[r2SCAN+U] monoclinic BaCrAs2O8 in C2/m, No. 12: electrons per atom (filled shells, Ba 5p) = 5.9, band centre from the valence band top (filled shells, Ba 5p) = -10.31 eV, electrons per atom (filled shells, Cr 3d) = 3.9, band centre from the valence band top (filled shells, Cr 3d) = -2.99 eV, electrons per atom (filled shells, As 4s) = 0.5, band centre from the valence band top (filled shells, As 4s) = -8.64 eV
[r2SCAN+U+rVV10] triclinic Mn3F8·12H2O in P-1, No. 2: electrons per atom (filled shells, F 2p) = 5.6, band centre from the valence band top (filled shells, F 2p) = -4.57 eV
[r2SCAN+U] trigonal SnCrSbO6 in P-31c, No. 163: electrons per atom (filled shells, Cr 3d) = 4.1, band centre from the valence band top (filled shells, Cr 3d) = -2.18 eV, electrons per atom (filled shells, Sn 5s) = 0.6, band centre from the valence band top (filled shells, Sn 5s) = -7.67 eV, electrons per atom (filled shells, Sn 5p) = 0.9, band centre from the valence band top (filled shells, Sn 5p) = -5.15 eV
[r2SCAN+U] orthorhombic FeMnAc2O6 in Cmmm, No. 65: electrons per atom (filled shells, Mn 3d) = 4.9, band centre from the valence band top (filled shells, Mn 3d) = -4.23 eV, electrons per atom (filled shells, Fe 3d) = 5.6, band centre from the valence band top (filled shells, Fe 3d) = -6.60 eV, electrons per atom (filled shells, Ac 6d) = 1.0, band centre from the valence band top (filled shells, Ac 6d) = -4.25 eV